Calculated properties

We ran rev-vdW-DF2 with HSE06 band edges on Te on P's site in In4AsP3 in P-43m (an ordered alloy, with the pure elements as reservoirs) (remark: not checked against measurements) and found that its formation energy with Fermi level in mid gap is 0.00 eV and its most stable charge with Fermi level in mid gap is 1 e. When an ordered monolayer of the amine C4H11N (R-NH2 → RNH2*, R = butyl) on unmodified rhenium (0001) (4.36 molecules per nm², 2 per cell) is calculated with rev-vdW-DF2, the number of gauche bonds in the tails is 0 per cell, the mean number of bonds to the surface is 1 per molecule and the mean bond length from the molecule's N to the surface's Re is 2.30 Å.